Simulation summary

Q: What does rev-vdW-DF2 give for substitutional H on the Rh site 0.8 Å below the Si-terminated (011) surface of MnP-type RhSi (axis setting b < a < c, H sits beside the vacancy centre, formation of the vacancy included) (remark: metastable, as the impurity lies lower away from the site)?
A: The perpendicular height of hydrogen measured from the outermost atoms of the clean surface is -0.28 Å, the displacement Δr of H from its nominal lattice site is 1.40 Å, the shortest H–Rh distance is 1.71 Å, the shortest H–Si distance is 1.79 Å, the partial charge on H from Bader analysis is -0.32 e and the greatest distance moved by a host atom is 0.18 Å.

Q: What does rev-vdW-DF2 give for the transition state for H diffusion into the stepped Ru(10-15) surface (adsorbed hydrogen at 9.9 atoms per nm² (10 per cell), only the most loosely bound atom going subsurface, between its most favorable sites on the surface and at most 2.15 Å below it)?
A: The perpendicular height of hydrogen measured from the outermost atoms of the clean surface is -1.77 Å, the shortest H–Ru distance is 1.68 Å, the r(H···H) to the closest other H in the layer is 2.89 Å and the partial charge on H from Bader analysis is -0.19 e.